r²SCAN+U shifted to the HSE06 gap run on MoP2O7 (space group P21/c) finished: refractive index at long wavelengths = 1.80, electronic permittivity = 3.24, refractive index at 589 nm = 2.01, birefringence at long wavelengths = 0.134, birefringence at 589 nm = 0.316, onset of direct absorption at 1 per μm = 2.06 eV
r²SCAN+rVV10 shifted to the HSE06 gap run on SeF (space group P1) finished: refractive index at long wavelengths = 2.19, electronic permittivity = 4.78, refractive index at 589 nm = 2.38, birefringence at long wavelengths = 0.475, birefringence at 589 nm = 0.654, onset of direct absorption at 1 per μm = 2.65 eV
r²SCAN+U shifted to the HSE06 gap run on MgFe2O9P2 (space group Pnma) finished: refractive index at long wavelengths = 1.82, electronic permittivity = 3.33, refractive index at 589 nm = 1.88, birefringence at long wavelengths = 0.058, birefringence at 589 nm = 0.065, Abbe number = 18
r²SCAN shifted to the HSE06 gap run on lithium silver protactinium oxide LiAgPa2O6 (space group R3) finished: refractive index at long wavelengths = 2.08, electronic permittivity = 4.32, refractive index at 589 nm = 2.13, birefringence at long wavelengths = 0.007, birefringence at 589 nm = 0.008, Abbe number = 30
r²SCAN+rVV10 shifted to the HSE06 gap run on C10H14NO5P (space group P21) finished: refractive index at long wavelengths = 1.66, electronic permittivity = 2.75, refractive index at 589 nm = 1.69, birefringence at long wavelengths = 0.095, birefringence at 589 nm = 0.106, Abbe number = 36
r²SCAN+U+rVV10 shifted to the HSE06 gap run on iron neptunium iodide FeNpI6 (space group P-31m) finished: refractive index at long wavelengths = 2.25, electronic permittivity = 5.04, refractive index at 589 nm = 2.48, birefringence at long wavelengths = 0.132, birefringence at 589 nm = 0.189, onset of direct absorption at 1 per μm = 1.95 eV
r²SCAN+rVV10 shifted to the HSE06 gap run on La4N2Te2Se (space group C2/m) finished: refractive index at long wavelengths = 2.75, electronic permittivity = 7.57, refractive index at 589 nm = 2.88, birefringence at long wavelengths = 0.082, birefringence at 589 nm = 0.564, onset of direct absorption at 1 per μm = 1.62 eV
r²SCAN+U shifted to the HSE06 gap run on manganese indium zirconium fluoride MnInZrF7 (space group Cmcm) finished: refractive index at long wavelengths = 1.67, electronic permittivity = 2.78, refractive index at 589 nm = 1.70, birefringence at long wavelengths = 0.015, birefringence at 589 nm = 0.018, Abbe number = 31
r²SCAN+rVV10 shifted to the HSE06 gap run on CaBrCl (space group P21/m) finished: refractive index at long wavelengths = 1.71, electronic permittivity = 2.93, refractive index at 589 nm = 1.74, birefringence at long wavelengths = 0.033, birefringence at 589 nm = 0.034, Abbe number = 41
r²SCAN shifted to the HSE06 gap run on Ba3BP3O12 (space group Ibca) finished: refractive index at long wavelengths = 1.63, electronic permittivity = 2.67, refractive index at 589 nm = 1.65, birefringence at long wavelengths = 0.021, birefringence at 589 nm = 0.022, Abbe number = 74
r²SCAN+U shifted to the HSE06 gap run on strontium tin vanadium oxide Sr4Sn3VO12 (space group Fmmm) finished: refractive index at long wavelengths = 1.95, electronic permittivity = 3.79, refractive index at 589 nm = 1.99, Abbe number = 32, onset of direct absorption at 1 per μm = 3.00 eV, calculated onset above band gap = 0.25 eV
r²SCAN+U shifted to the HSE06 gap run on NiTl2AsF6 (space group P-1) finished: refractive index at long wavelengths = 1.93, electronic permittivity = 3.73, refractive index at 589 nm = 2.09, birefringence at long wavelengths = 0.141, birefringence at 589 nm = 0.368, onset of direct absorption at 1 per μm = 2.20 eV
r²SCAN+rVV10 shifted to the HSE06 gap run on FrCl (space group Fm-3m) finished: refractive index at long wavelengths = 1.61, electronic permittivity = 2.61, refractive index at 589 nm = 1.63, Abbe number = 47, onset of direct absorption at 1 per μm = 5.77 eV, calculated onset above band gap = 0.25 eV
r²SCAN+rVV10 shifted to the HSE06 gap run on ordered Bi2Se0.5S2.5 (space group C2/m) finished: refractive index at long wavelengths = 3.90, electronic permittivity = 15.2, refractive index at 589 nm = 4.41, birefringence at long wavelengths = 0.500, birefringence at 589 nm = 0.381, onset of direct absorption at 1 per μm = 1.21 eV
r²SCAN shifted to the HSE06 gap run on Tm2CrS4 (space group Pca21) finished: refractive index at long wavelengths = 2.82, electronic permittivity = 7.94, refractive index at 589 nm = 2.65, birefringence at long wavelengths = 0.402, birefringence at 589 nm = 1.612, onset of direct absorption at 1 per μm = 1.44 eV
r²SCAN+rVV10 shifted to the HSE06 gap run on copper magnesium chloride CuMg2Cl6 (space group C2/m) finished: refractive index at long wavelengths = 1.81, electronic permittivity = 3.26, refractive index at 589 nm = 1.92, birefringence at long wavelengths = 0.038, birefringence at 589 nm = 0.100, onset of direct absorption at 1 per μm = 2.33 eV
r²SCAN shifted to the HSE06 gap run on rubidium silver platinum fluoride RbAgPtF6 (space group P312) finished: refractive index at long wavelengths = 1.54, electronic permittivity = 2.38, refractive index at 589 nm = 1.56, birefringence at long wavelengths = 0.048, birefringence at 589 nm = 0.057, Abbe number = 36
r²SCAN+rVV10 shifted to the HSE06 gap run on C12H10O4PbS2 (space group C2/c) finished: refractive index at long wavelengths = 2.06, electronic permittivity = 4.26, refractive index at 589 nm = 2.28, birefringence at long wavelengths = 0.493, birefringence at 589 nm = 0.814, onset of direct absorption at 1 per μm = 2.53 eV
r²SCAN shifted to the HSE06 gap with spin–orbit coupling run on Tl3B12H12Cl (space group R-3m) finished: refractive index at long wavelengths = 2.03, electronic permittivity = 4.14, refractive index at 589 nm = 2.09, birefringence at long wavelengths = 0.012, birefringence at 589 nm = 0.014, Abbe number = 24
r²SCAN+U+rVV10 shifted to the HSE06 gap run on iron fluoride FeF3 (space group R-3) finished: refractive index at long wavelengths = 1.55, electronic permittivity = 2.39, refractive index at 589 nm = 1.57, birefringence at long wavelengths = 0.073, birefringence at 589 nm = 0.079, Abbe number = 36; vs measured: FeF3 (rhombohedral, R-3c): refractive index 1.54 (single crystal, at 525 nm)
r²SCAN+U shifted to the HSE06 gap run on strontium iron oxide SrFeO3 (space group C2/m) finished: refractive index at long wavelengths = 1.91, electronic permittivity = 3.63, refractive index at 589 nm = 1.96, birefringence at long wavelengths = 0.095, birefringence at 589 nm = 0.101, Abbe number = 21
r²SCAN+rVV10 shifted to the HSE06 gap run on strontium vanadium sulfide Sr2VS4 (space group Pnn2) finished: refractive index at long wavelengths = 2.42, electronic permittivity = 5.86, refractive index at 589 nm = 1.57, birefringence at long wavelengths = 0.110, birefringence at 589 nm = 0.279, onset of direct absorption at 1 per μm = 1.77 eV
r²SCAN+rVV10 shifted to the HSE06 gap run on cesium potassium zirconium selenide CsKZrSe3 (space group C2/c) finished: refractive index at long wavelengths = 2.22, electronic permittivity = 4.92, refractive index at 589 nm = 2.43, birefringence at long wavelengths = 0.208, birefringence at 589 nm = 0.346, onset of direct absorption at 1 per μm = 2.56 eV
r²SCAN+rVV10 shifted to the HSE06 gap run on Ta2K3AsSe11 (space group Cc) finished: refractive index at long wavelengths = 2.72, electronic permittivity = 7.42, refractive index at 589 nm = 3.34, birefringence at long wavelengths = 0.392, birefringence at 589 nm = 0.990, onset of direct absorption at 1 per μm = 2.02 eV